With PET-MAD-S 1.6 (machine-learned potential), we obtain for the (10-10) surface of Ag5Cu4 intermetallic (P31m) (film thickness 8.3 Å) a specific surface energy of 1.2 J/m2.

With DFT-r2SCAN, we obtain for the (10-10) surface of Ti2TaRu6Al3 (P-3m1) (7.4 Å film) a specific surface energy of 2.9 J/m2.